Compound; Space group; Case; Method; Remark; Result; lab value
Hf4ZrC5(100); C2/m; film 4.7 angstroms in thickness; r²SCAN; -; workfunction 4.01 eV; -
Ba3Sr3Pb2O2; P-4m2; -; PBE; -; formation energy from the elements -1.39 eV per atom; -
Li2O; Fm-3m; (110) surface, 14.7 Å film; rigid-ion Morse (force field); -; specific surface energy 0.93 J/m^2; -
diruthenium phosphide (Ru2P); Pnma; (010) surface, film 5.8 angstroms in thickness; PBE; doubtful: it includes the strain energy of another functional's geometry; specific surface energy 2.02 J/m^2; -
W3MoSe8; Pmm2; Br_Se (site 1 of 4), 1 out of 16; PBE; doubtful; "net spin magnetic moment per cell 0.006 μB; largest local magnetic moment (spin contribution) 0.002 μB"; -
ScAgSn; P31m; In_Sn (next to 6 Ag and 3 Sc), 1 out of 9; PBEsol; -; ΔE_sub 0.38 eV; -
TaSnSe4; P-3m1; Nb_Ta, 25% Nb substitution; PBE+D3(BJ); -; "a-axis length 3.583 angstrom; cell length c 24.55 angstrom; average distance from the impurity site to the 6 nearest atoms 2.626 angstrom; per-atom volume change ΔV/V0 0.140 %"; -
MgZnIn4O8; F-43m; -; PBEsol; -; "computed maximum gap around the Fermi energy 1.604 eV; computed HOMO-LUMO gap 1.604 eV"; -
ScAlN2; Cm; Cd_Al, in-plane biaxial strain of +1.5%, (10-10) orientation (pseudocubic {211}), 1-in-9 substitution; PBEsol; -; "net spin magnetic moment per cell 0.999 μB; largest local magnetic moment (spin contribution) 0.152 μB"; -
Hf2ZrS3Se3; Cm; isolated sheet, 3 monolayers; LDA; -; EA 5.47 eV; -
TiGeSi(010); Fdd2; film 4.3 angstroms in thickness; PBEsol; -; "average distance from each atom to its closest neighbor 2.482 angstrom; z_max − z_min of the slab's atomic positions 2.680 angstrom; minimum atomic pair distance r_min 2.462 angstrom"; -
Ba5Ge3; P4/ncc; V_Ge (q = 0) (next to 1 Ge), 32-site supercell, μ_Ba at the Ba-rich limit; PET-OMAD-S (machine-learned potential); -; E_form 0.22 eV; -
Zn2SSe; R3m; Cl_S (site 2 of 2), 1 out of 8; r²SCAN; doubtful; computed maximum gap around the Fermi energy 1.789 eV; -
Y2In2Sc4AlGa3N12; C2; -; B3LYP; -; computed E_gap 3.39 eV; -
Si2CGe(11-20); R3m; film 8.4 angstroms in thickness; PBEsol; -; workfunction 4.44 eV; -
Ge2ScSbTe5; Cm; -; MACE-MPA-0 (machine-learned potential); -; mean atomic volume 31.4 Å^3/atom; -
Co3Ni2; C2/m; -; r²SCAN; -; magnetic moment 1.36 Bohr magnetons per atom; Co0.6Ni0.4 (alloy, Fm-3m): saturation moment per atom = 1.33 μB
Ru2GeSi; Pmn21; -; PET-OMAD-S (machine-learned potential); -; compression modulus 214 GPa; -
MnZn4Se5; R3m; -; PBE0; -; "computed maximum gap around the Fermi energy 2.224 eV; computed HOMO-LUMO gap 2.224 eV; largest local magnetic moment (spin contribution) 4.411 μB"; -
C54 titanium disilicide; -; -; PBE; -; electronic density of states near the Fermi level (within about 0.2 eV) 0.356 states/eV per atom; -
Nb2Cr2CN(110); P4mm; film 4.3 angstroms in thickness; r²SCAN; -; computed E_gap 0.00 eV; -
HfPtS4; P2/m; sheet, 1 layer; PBE0@PBE; -; computed E_gap 2.14 eV; -
Cd2SeTe; R3m; -; MACE-MPA-0+D3(BJ) (machine-learned potential); -; mean atomic volume 31.9 Å^3/atom; -
L12 FeNi3; Pm-3m; neutral Fe-on-Ni antisite, 32-atom cell; PBEsol; -; "average outward displacement of the defect's nearest neighbors 0.005 angstrom; max. displacement of host atoms 0.007 angstrom"; -